[DFT-LDA] intermetallic Sc4Ir3Pd in #65: computed E_g = 0.00 eV
[DFT-LDA] SnHg3S4 in P-43m: computed E_g = 0.33 eV
[r²SCAN0] In2Al4As5Sb in #156, +1% biaxial (0001) strain at constant perpendicular cell length: computed E_g = 2.02 eV
[HSE] monoclinic Y2O3, +3% biaxial strain parallel to (010): computed E_g = 5.44 eV [experiment: unstrained Y2O3 (Ia-3): band gap = 5.7 eV]
[r²SCAN] IrTa2Ge2 (iridium tantalum germanide) in #12: computed E_g = 0.00 eV
[PBEsol+SOC] Fe2Ga2Se5 (iron gallium selenide) in #164 (remark: not the ground state): computed E_g = 0.00 eV
[revTPSS] In4P2BiSb in #25: computed E_g = 0.00 eV
[BEEF-vdW] intermetallic Fe4Co2PtNi3 in #38: computed E_g = 0.00 eV
[GLLB-SC] SnMg2F6 (tin magnesium fluoride) in #189, uniaxially strained by +1% along [0001], zero transverse strain: computed E_g = 6.68 eV
[GGA-PBEsol] Mg2PbCl6 (magnesium lead chloride) in #162: computed E_g = 4.11 eV
[r²SCAN] intermetallic Co3IrNi4 in #123: computed E_g = 0.00 eV
[DFT-LDA] AgCuCl6 (silver copper chloride) in #148 (remark: doubtful: it relaxed to a cell whose proportions differ from the given one's by over 8%): computed E_g = 0.00 eV
[GGA-PBEsol] CsHF2 in #194: computed E_g = 6.26 eV
[GGA-PBEsol] Fe2NiB3 (iron nickel boride) in #155: computed E_g = 0.00 eV
[HSE] intermetallic W2Ru5Co in #38: computed E_g = 0.00 eV
[HSE] WMnSe4 (tungsten manganese selenide) in #12: computed E_g = 0.00 eV